Calculated properties

PBEsol run on Ca2ZnS3 [No. 164] finished: bulk elastic modulus = 71 GPa
SevenNet-0 (machine-learned potential) run on Pt8Al [I4/mmm] finished: lowest Γ-point phonon frequency excluding acoustic modes (imaginary reported as negative) = 50.48 cm-1
HSE06 run on InTlF6 [R-3], on the lattice of BiTlF6 finished: calculated band gap = 4.31 eV
MACE-MPA-0 (machine-learned potential) run on A15 Ti3Ir [No. 223], [001] axis strained uniaxially by +1% finished: E_strain = 0.433 meV atom⁻¹, uniaxial stress σ (positive in tension) = 0.921 GPa
SCAN run on Pd5SnPb [No. 123] (remark: doubtful: it includes the strain energy of another functional's geometry) finished: E_form = -0.37 eV/atom
HSE06 run on YLuIn2O6 [No. 164] finished: mean atomic volume = 14.0 A^3/atom
MGGAC run on Ca2RhZnO6 [C2/m], at 2.5 GPa finished: largest single-site spin moment (m_max) = 1.534 μ_B
rVV10 run on TiZr2S2Se4 [P3m1], at 0.5 GPa finished: Hill-averaged shear modulus GH = 23.97 GPa, VRH Young's modulus = 59.97 GPa, second-order elastic constant C11 = 111.8 GPa, second-order elastic constant C12 = 27.32 GPa, second-order elastic constant C13 = 15.72 GPa, second-order elastic constant C33 = 50.09 GPa
r2SCAN+SOC run on Co2CuAl [P4/mmm], on the lattice of Ru2CuAl finished: density of electronic states g(E) within roughly 0.2 eV on either side of the Fermi level = 0.561 states/eV per atom, largest single-site spin moment (m_max) = 1.509 μ_B, largest magnitude of the atomic orbital moment μL = 0.070 μ_B
r²SCAN run on Pd3Ga [No. 194], with the lattice vectors of Pd3Al finished: mean nearest-neighbor separation = 2.699 Å, average Ga-site bond length (12 nearest neighbors) = 2.735 Å
DD-r2SCANH run on Li3RhH6 [No. 12] finished: calculated minimum direct band gap = 5.546 eV
r²SCAN run on MgZn4O5 [No. 71] finished: largest Zn–ligand distance in the first coordination shell = 2.149 Å
MACE-MPA-0 (machine-learned potential) run on LiNGeO [No. 148] (remark: without LO-TO splitting) finished: ω_max(Γ) = 757 cm-1
HSE06 run on AuCd-type MoPt, uniaxial [100] strain of +1%, laterally clamped finished: density of electronic states g(E) within roughly 0.2 eV on either side of the Fermi level = 0.410 states/eV per atom, avg. Fermi velocity vF = 5.695 10⁵ m/s, E_strain = 2.949 meV atom⁻¹, uniaxial stress σ (positive in tension) = 6.110 GPa
PBEsol run on Co7Ni2Cu [No. 156], under an applied pressure of 4 GPa finished: (V − V0)/V0 = -1.669 %
r²SCAN run on Rb2LaBiTe4 [No. 10], under an applied pressure of 1 GPa finished: bulk elastic modulus = 32 GPa
LDA run on CrAsS4, 2D slab finished: electron work function = 5.78 eV
RPA@r2SCAN run on MgHF [No. 65] finished: ΔE vs. Pmn21 order = 5.070 meV atom⁻¹
rev-vdW-DF2 run on KNiRhCl6 [P-31m] finished: mean atomic volume = 24.7 A^3/atom
SevenNet-0 (machine-learned potential) run on Ag2ZnCl4 [No. 40] finished: E_form = -0.81 eV/atom
HSE06 run on SrCa3Po4 [Pm-3m], +1% biaxial strain in the (110) plane finished: mean atomic volume = 36.8 A^3/atom
r²SCAN run on CoPtAuAgSn4 [No. 8] finished: E_form = -0.14 eV/atom
MACE-MPA-0 (machine-learned potential) run on TiAl3-type VPd3 finished: E_form = -0.25 eV/atom
LDA run on NaAuTe [P63/mmc] finished: calculated band gap = 0.00 eV